DFT results

formula & space group & case & method & remark & result \\
\hline
TiTe2 & P6_3mc, #186 & biaxially strained by +3% in the (0001) plane & HSE06+D3(BJ) & - & mean density of states in a window of roughly ±0.2 eV centred on EF 0.335 states/eV per atom; ΔE vs. the undeformed cell 11.93 meV atom⁻¹; average of the two in-plane principal stresses (tension taken as positive) 2.670 GPa \\
CdHgSeS & Cc & - & r2SCAN & - & density 6.427 g/cm3; mean nearest-neighbour (NN) spacing 2.580 angstrom; lattice parameter a 8.523 angstrom; lattice parameter b 8.522 angstrom; lattice constant c 7.385 angstrom; conventional unit-cell parameter β 125.2 ° \\
ThSi2-type YSi2 & I41/amd & +1.5% uniaxial strain along [100] & PET-OMat-S (machine-learned potential) & - & ΔE vs. the undeformed cell 0.408 meV atom⁻¹; applied uniaxial stress (σ > 0 for tension) 0.523 GPa \\
MoS3 & Imma & - & HSE06 & - & mean density of states in a window of roughly ±0.2 eV centred on EF 0.532 states/eV per atom \\
Rb3NbSe4 & I-43m, #217 & - & HSE06 & - & ΔHf -1.2 eV/atom \\
SrCa3Te2S2 & Cmmm & - & r2SCAN & - & lattice parameter a 8.666 angstrom; lattice parameter b 12.44 angstrom; lattice constant c 4.333 angstrom; density 3.749 g/cm3; mean nearest-neighbour (NN) spacing 3.048 angstrom; shortest bond length from Sr to its first coordination sphere 3.110 angstrom \\
PtCoNi2Si2 & P4mm, #99 & - & RPA@r²SCAN & - & ΔHf -0.4 eV/atom \\
Re5S6Se4 & Cm & - & r²SCAN+D3(BJ) & - & average volume per atom 19 Å³/atom \\
Sn2PbSi & I-42d, #122 & - & r²SCAN+SOC & - & average volume per atom 32 Å³/atom \\
Bi2Te2O7 & C2/m, #12 & - & HSE06 & - & theoretical minimum direct band gap 4.165 eV \\
thortveitite-type Co2As2O7 & - & at a pressure of 5 GPa & mBJ & - & total magnetic moment per atom 0.5 μ_B/atom \\
TiRu2Pt2Al3 & P4mm, #99 & - & MACE-MPA-0 (machine-learned potential) & without LO-TO splitting & highest-frequency Γ mode without LO–TO splitting 348 1/cm \\
LuPt2Si2 & I4/mmm, #139 & in the unit cell of LuCr2Si2 & r2SCAN & - & theoretical bandgap 0.0 eV \\
CaMnF6 & R-3, #148 & ε_[0001] = -1.5%, uniaxial & HSE06 & - & theoretical bandgap 5.6 eV \\
Pb3CdSn2S6 & Amm2, #38 & - & rSCAN & doubtful: it includes the strain energy of another functional's geometry & ΔHf -0.6 eV/atom \\
In4AlSb3As2 & Imm2, #44 & - & r2SCAN & - & density 5.323 g/cm3; mean nearest-neighbour (NN) spacing 2.658 angstrom; lattice parameter a 4.458 angstrom; lattice parameter b 22.27 angstrom; lattice constant c 6.294 angstrom; mean In-site bond distance (CN = 4) 2.744 angstrom \\